DFT results

At the r2SCAN level, tetragonal TaTiPb2O6 in I4/m, tetragonal shows an electronic DOS in a window of about ±0.2 eV centered on the Fermi energy of 0.288 states/eV per atom.
At the PBE level, tetragonal Fe2Ba2OS2F2 in I4/mmm, tetragonal (-3.6% uniaxial strain parallel to [001]) (remark: doubtful: the average over energy may be far from the value at the Fermi level itself, and can even change the other way) shows an electronic DOS in a window of about ±0.2 eV centered on the Fermi energy of 0.317 states/eV per atom and a spin polarization ratio near the Fermi energy of -46.29 %.
According to PBEsol, Nd2AlGaO6 in R-3 (+1.5% biaxial strain in the (0001) plane) has a theoretical band gap of 0.00 eV.
At the PET-OMat-S (machine-learned potential) level, trigonal NiRu2Rh in P3m1, trigonal shows an incompressibility of 250 GPa.
According to PBEsol, rhombohedral Ni3Ru2Ta2Si8 in R3m, rhombohedral ((0001) in-plane biaxial strain of +1%) has a volume of 14.7 Å3/atom.
According to LDA, monoclinic NiMgO2 in C2/m, monoclinic (remark: not the ground state) has a magnetic moment per atom of 0.00 μB per atom.
According to SevenNet-l3i5 (machine-learned potential), Y6PbSn in P4/mmm has a VRH shear modulus G of 12.80 GPa, a modulus of elasticity (Hill average) of 35.14 GPa, a C11 of 49.88 GPa, a C12 of 41.60 GPa, a C13 of 44.54 GPa and a C33 of 59.50 GPa.
At the LDA (VWN) level, tetragonal AgCo2Ir in P4/mmm, tetragonal (at the lattice parameters of TaCo2Ag) shows a magnetic moment per atom of 1.11 μB per atom.
At the PBE level, Gd3CSb in Pm-3m (+4.5% shear strain between [110] and [001]) shows an average nearest-neighbour interatomic distance of 2.659 Å, a shortest Sb nearest-neighbour distance of 3.431 Å and a maximum first-shell bond length around antimony of 3.542 Å.
At the PBEsol level, orthorhombic Si3C2Ge in Pmm2, orthorhombic ((010) in-plane biaxial strain of +0.8%) (remark: doubtful: the k-mesh, or the interpolation on it, may be too coarse) shows a volume of 13.2 Å3/atom.
According to PBEsol, orthorhombic tritungsten carbide in Pnma, orthorhombic ((010) in-plane biaxial strain of -0.8%) has a theoretical band gap of 0.00 eV.
According to r2SCAN, trigonal Mn2Pb3Si4O14 in P321, trigonal has a maximum local spin moment of 3.660 μB.
At the r2SCAN level, orthorhombic CsO3Cl in Pnma, orthorhombic shows a theoretical minimum direct band gap of 6.153 eV.
At the PBE level, Pb2SSe in Fd-3m shows a m_e* of 0.14 m₀.
At the PBE+D3(BJ) level, hexagonal WTaSe4 in P-6m2, hexagonal (-1% uniaxial strain parallel to [11-20]) shows a volume of 20.5 Å3/atom.
According to PBE, orthorhombic ReMo3S8 in Pmm2, orthorhombic (remark: doubtful: it includes the strain energy of another functional's geometry) has a formation energy from the elements of -0.71 eV per atom.
At the r2SCAN level, A7 antimony shows a highest phonon frequency at q = 0 for the cell used in the calculation of 157.3 1/cm.
At the MACE-MPA-0 (machine-learned potential) level, tetragonal TaBiLaKO6 in P4mm, tetragonal shows a volume of 17.3 Å3/atom.
According to PBE+U, rhombohedral Cr3GdB4O12 in R32, rhombohedral has a volume of 10.2 Å3/atom.
At the PET-OMAD-S (machine-learned potential) level, LiMg2Pt in Fm-3m (-1% biaxial strain in the (111) plane) shows a frequency of the lowest Γ-point optical mode (negative values denote imaginary frequencies) of 155.9 1/cm.
At the PBE level, orthorhombic Ni2Pt3CuFe2 in Pmmm, orthorhombic (remark: not the ground state; doubtful: it includes the strain energy of another functional's geometry) shows a formation energy from the elements of -0.15 eV per atom.
At the PBE level, trigonal Sn2GeSeTe2 in P3m1, trigonal (+4.5% shear, axes [1-100] and [0001]) (remark: doubtful: the gap is so narrow that the bands may be inverted) shows a m_e* of 0.21 m₀.
At the r2SCAN level, Ga3SbN4 in Cm (on the lattice of Ga3AlN4) shows a m_e* of 0.46 m₀.
According to PBE, monoclinic Si5GeN8 in Pm, monoclinic ((001) in-plane biaxial strain of +1.5%) has a m_e* of 0.45 m₀.
At the PBE0@PBE level, a two-dimensional crystal of Ge2CO2 (ε_biax = -3% in plane) shows a theoretical band gap of 3.94 eV.
According to SevenNet-l3i5 (machine-learned potential), Sc2InN3 in I4/mmm has a formation energy from the elements of -1.19 eV per atom.
At the PBE0@PBE level, orthorhombic SnCsI2Br in Imma, orthorhombic (ordered variant in Imma) shows a theoretical band gap of 1.30 eV. Experimentally, SnCsI2Br (phase not stated) has an optical gap of 1.37 eV (Tauc plot).
According to PET-OMAD-S+D3(BJ) (machine-learned potential), orthorhombic AlGa2As3 in Imm2, orthorhombic has a frequency of the lowest Γ-point optical mode (negative values denote imaginary frequencies) of 69.23 1/cm.
At the LDA level, CaF2 in P42/mnm (remark: doubtful: it includes the strain energy of another functional's geometry) shows a relative energy vs. the Pnma polymorph of 76.38 meV per atom.
According to mBJ, trigonal ZnHgTe2 in P3m1, trigonal has a theoretical band gap of 0.77 eV.
At the PBEsol level, tetragonal AlYN2 in P4/mmm, tetragonal shows an orientationally averaged effective hole mass (harmonic average) of 0.221 m₀, a VRH shear modulus G of 139.5 GPa, a modulus of elasticity (Hill average) of 335.0 GPa, a C11 of 376.4 GPa and a C12 of 76.63 GPa.
At the PBEsol level, Pt2Mo-type Ni2V (remark: without LO-TO splitting) shows a maximum zone-center phonon frequency (no LO-TO splitting) of 278 1/cm.